DFT results

When Sn3Ge4Te7 (space group C2/m, #12) (under biaxial strain of -3% in the (010) plane) is calculated with r2SCAN meta-GGA, the mean in-plane stress, positive in tension is -3.679 GPa.

When AlGa2Sb3 (space group Imm2, #44) (under biaxial strain of +3.6% in the (001) plane, other dimensions fixed) is calculated with GGA-PBE, the mean in-plane stress, positive in tension is 3.172 GPa.

We ran GGA-PBEsol on Ga3AsSb2 (space group I-4m2, #119) (under biaxial strain of +3% in the (001) plane) and found that its mean in-plane stress, positive in tension is 2.406 GPa.

When InSc4N5 (space group C2/m, #12) (under biaxial strain of +1.6% in the (001) plane, other dimensions fixed) is calculated with GGA-PBE, the mean in-plane stress, positive in tension is 6.813 GPa.

We ran GGA-PBE on SnInAg6 (space group P4/mmm, #123) (under biaxial strain of +1.5% in the (001) plane) and found that its mean in-plane stress, positive in tension is 0.407 GPa.

When Al3Sc5N8 (space group Pm, #6) (under biaxial strain of -2.4% in the (001) plane, other dimensions fixed) is calculated with GGA-PBE, the mean in-plane stress, positive in tension is -14.47 GPa.

When Ti3GeO8 (space group Cm) (-3% biaxial strain in the (100) plane) is calculated with GGA-PBEsol, the mean in-plane stress, positive in tension is -8.535 GPa.

We ran GGA-PBE on SbIn2Bi3 (space group P-6m2, #187) (under biaxial strain of -1.5% in the (10-10) plane) and found that its mean in-plane stress, positive in tension is -0.260 GPa.

When NbTaY2O8 (space group P-4m2, #115) (under biaxial strain of -1.5% in the (100) plane, other dimensions fixed) is calculated with GGA-PBEsol, the mean in-plane stress, positive in tension is -6.360 GPa.

When Sn4SiGe3 (space group P3m1, #156) (under biaxial strain of +3% in the (0001) plane) is calculated with GGA-PBE, the mean in-plane stress, positive in tension is 2.936 GPa.

We ran r2SCAN meta-GGA on Cu4ScY3 (space group Im-3m, #229) (under biaxial strain of +3% in the (001) plane) and found that its mean in-plane stress, positive in tension is 3.815 GPa.

When CuPdCo (space group P-3m1, #164) (under biaxial strain of +1.5% in the (0001) plane) is calculated with GGA-PBEsol (remark: doubtful), the mean in-plane stress, positive in tension is 4.968 GPa.